First-principles data

At the r2SCAN+U level, NiCr2GeO6 (Pnma) shows a shear modulus μ of 80 GPa and a Young's modulus of 206 GPa.

At the r2SCAN+DMFT at 600 K with U = 10.3 eV, paramagnetic level, Cu8GeSi3O16 (C222) (u: 10.3, double counting: following, bands: r2scan, kelvin: 600) shows a DMFT long-time local moment along one axis in the paramagnetic state, maximum over sites of 0.87 μ_B and a largest DMFT instantaneous on-site magnetic moment (z component) of 0.94 μ_B.